DFT results

vdW-DF-cx predicts that AlPN2 (space group P-6m2) (on the lattice of AlBN2) has a near-Fermi-level density of states (DOS, window half-width ≈ 0.2 eV) of 0.324 states/eV per atom and a Fermi velocity averaged over the Fermi surface of 6.831 10⁵ m/s.

DFT-r2SCAN predicts that TiMoSi2 (space group Pmc21) (+2.25% biaxial strain in the (100) plane) has a near-Fermi-level density of states (DOS, window half-width ≈ 0.2 eV) of 0.749 states/eV per atom.

DFT-PBE gives PtNi3Ge2Si2 (space group Pm) (+0.5% biaxial strain in the (100) plane) a near-Fermi-level density of states (DOS, window half-width ≈ 0.2 eV) of 0.340 states/eV per atom, an energy relative to the unstrained structure of 0.377 meV per atom and a direction-averaged in-plane stress σ_ip (positive for tension) of 1.022 GPa.

DFT-PBEsol gives Sc3Ta3Al2N2 (space group Amm2) (+3% uniaxial strain along [100]) a near-Fermi-level density of states (DOS, window half-width ≈ 0.2 eV) of 0.650 states/eV per atom, an energy relative to the unstrained structure of 8.345 meV per atom and a uniaxial stress σ (positive in tension) of 5.509 GPa.

vdW-DF gives TaNb2N3 (space group P-3m1) (at 2.5 GPa) a near-Fermi-level density of states (DOS, window half-width ≈ 0.2 eV) of 0.452 states/eV per atom.

DFT-PBEsol gives PtCu5 (space group Cmmm) (-1% uniaxial strain along [001]) a near-Fermi-level density of states (DOS, window half-width ≈ 0.2 eV) of 0.315 states/eV per atom, an energy relative to the unstrained structure of 0.428 meV per atom and a uniaxial stress σ (positive in tension) of -1.008 GPa.

DFT (LDA) predicts that Hg2Ga2SSe3 (space group P3m1) has a near-Fermi-level density of states (DOS, window half-width ≈ 0.2 eV) of 0.424 states/eV per atom.

DFT-PBEsol gives ordered Ta0.5Nb0.5As0.5P0.5 (space group Pmm2) (-1.5% biaxial strain in the (001) plane) (remark: doubtful) a near-Fermi-level density of states (DOS, window half-width ≈ 0.2 eV) of 0.129 states/eV per atom.

LAK gives ZrPtAs2Cl2 (space group P2/m) (remark: doubtful) a near-Fermi-level density of states (DOS, window half-width ≈ 0.2 eV) of 0.281 states/eV per atom.

DFT-PBEsol gives LaBiFe2O6 (space group R32) (-2.4% biaxial strain in the (0001) plane) a near-Fermi-level density of states (DOS, window half-width ≈ 0.2 eV) of 0.576 states/eV per atom, a spin polarization near the Fermi level of -59.22 %, a highest spin magnetic moment among all atomic sites of 2.472 μ_B and a direction-averaged in-plane stress σ_ip (positive for tension) of -7.013 GPa.

DFT-PBE gives La2CuAl (space group P4/mmm) (-1.5% uniaxial strain along [001]) a near-Fermi-level density of states (DOS, window half-width ≈ 0.2 eV) of 0.875 states/eV per atom, a Fermi velocity averaged over the Fermi surface of 3.159 10⁵ m/s, an energy relative to the unstrained structure of 0.933 meV per atom and a uniaxial stress σ (positive in tension) of -0.697 GPa.

DFT-r2SCAN predicts that Co2AuBi (space group P21) (at 4 GPa) has a near-Fermi-level density of states (DOS, window half-width ≈ 0.2 eV) of 0.527 states/eV per atom, a spin polarization near the Fermi level of -49.18 % and a highest spin magnetic moment among all atomic sites of 1.896 μ_B.